Computed values

YPd3Zn2 [No. 191] by r2SCAN => volume per atom 17.3 Å^3/atom
anti-B-sesquioxide-type trimagnesium dinitride by r2SCAN => volume per atom 11.5 Å^3/atom